Calculated properties

formula; case; theory; remark; ⁷³Ge isotropic HF parameter a [MHz]; ⁷³Ge dipolar hyperfine constant T (A∥ = a_iso + 2T) [MHz]
Ge; substitutional Hg dopant (HgGe), at the measured lattice, charge -1, spin 1/2, about Cs symmetry, nucleus: Ge with 3 Ge at 2.42 to 2.45 Å and 1 Hg at 2.51 Å, 4.1 Å from the atom with the most spin, mean of 2 alike; HSE; "probably depends on the cell's size; sensitive to the k-mesh; the isotropic part lacks core polarization"; -5.40; -2.45
zinc-blende SiGe; Pd replacing Si (PdSi), an ordered alloy, charge -1, spin 1/2, about C1 symmetry, nucleus: Ge with 4 Si at 2.40 to 2.41 Å, 6.13 Å from the atom with the most spin; PBEsol on HSE06 geometries; "not the lowest state that a search found; the ground state is unsure; sensitive to the k-mesh; rough, as it's sensitive to the k-mesh; the isotropic part lacks core polarization"; -8.06; -0.96
quartz-type GeO₂; Al replacing Ge (AlGe), charge 0, spin 1/2, about C1 symmetry, nucleus: Ge with 4 O at 1.73 to 1.75 Å, 3.71 Å from the atom with the most spin; DD-PBE0 on HSE06 geometries; "HSE06, which gave the structure, may spread the hole too far; the isotropic part lacks core polarization"; 0.69; -0.05
beta-Ga₂O₃; complex of Ge replacing Ga and N replacing O (GeGa–NO), charge +1, spin 1/2, on the Ga site with 4 O at a mean 1.84 Å and the O site with 3 Ga at a mean 1.87 Å, about C1 symmetry, nucleus: Ge with 3 O at 1.76 to 1.77 Å and 1 N at 1.83 Å, part of the defect, 1.83 Å from the atom with the most spin; HSE; the isotropic part lacks core polarization; 20.6; 0.52